Computed values

PET-OMAD-S (machine-learned potential) predicts that Zn2Al (C2/c, #15) has an average volume per atom of 15.2 Å³ per atom. DFT-PBEsol predicts that Mg2HfZrN4 (P2/m, #10) (ε_biax = -1% in the (001) plane) has an average volume per atom of 11.0 Å³ per atom. HSE06+D3 gives GeH3BCl5NSi (P21/m, #11) (at p = 2 GPa) an average volume per atom of 17.9 Å³ per atom. DFT-r2SCAN gives LaMnTiGe2 (I-4m2, #119) (remark: doubtful) an average volume per atom of 20.2 Å³ per atom.